Computed values

At the PET-OMat-S (machine-learned potential) level, Zn5HgS6 [P3m1, No. 156] shows a bulk modulus B of 65 GPa.
At the PET-OMat-S (machine-learned potential) level, LaAu3SiAl [P2/m, No. 10] shows a bulk modulus B of 98 GPa.